1. SbTe2 (C2/m, no. 12): optB86b-vdW net spin moment 0.00 Bohr magnetons per atom
2. LiIn7Nb8F48 (R-3, no. 148): r²SCAN net spin moment 0.00 Bohr magnetons per atom
3. Sr3PdGe3 (C2/m): r2SCAN+rVV10 net spin moment 0.00 Bohr magnetons per atom
4. LuPtP (P-6m2, no. 187): r²SCAN net spin moment 0.00 Bohr magnetons per atom
5. RbNbSBr4 (C2): HSE06+D3 net spin moment 0.00 Bohr magnetons per atom
6. Sc4CuS2 (Cmcm): r²SCAN net spin moment 0.00 Bohr magnetons per atom
7. ordered Cu2Mg0.0625Hg0.9375O4 (I-4, no. 82): r2SCAN+U net spin moment 0.00 Bohr magnetons per atom
8. Hg(SCN)2 (C2/m, no. 12): optB86b-vdW net spin moment 0.00 Bohr magnetons per atom